Simulation summary

Crystal & Space group & Theory & avg. Bader vol. (Y) [Å3] & avg. Bader vol. (As) [Å3] & avg. Bader vol. (Te) [Å3] & avg. Bader vol. (S) [Å3] \\
\hline
rhombohedral Y₈AsTe₃S₃ & R3̄m & r²SCAN+rVV10 & 19.0 & 32.4 & 40.1 & 28.3 \\